When an O atom (bonded to 3 Ga; 3.16 Å from the defect) at an O vacancy holding two H (charge +2; as one H on metal and a hydroxyl; the missing O was bonded to 2 In and 1 Zn; nearest metals In at 2.1 Å, Zn at 2.1 Å, In at 2.2 Å, Ga at 2.9 Å and Zn at 3.4 Å) in amorphous InGaZnO4 generated with a cooling rate of 3 K/ps is calculated with r²SCAN (remark: such values missed their lab check; a learned potential made the glass), the ¹⁷O quadrupole coupling C_Q (eQV_zz/h) is 6.12 MHz and the asymmetry parameter of the nuclear quadrupole interaction is 0.56.